Crystal & Symmetry & System & Functional & Remark & Result \\
\hline
C$_{3}$Si$_{7}$ & Cm & - & GGA-PBEsol & - & near-Fermi-level density of states (DOS, window half-width ≈ 0.2 eV) 0.148 states/eV per atom \\
Ne & Im-3m & under biaxial strain of +3% in the (001) plane & GLLB-SC & doubtful & directionally averaged hole effective mass (harmonic mean) 8.800 mₑ \\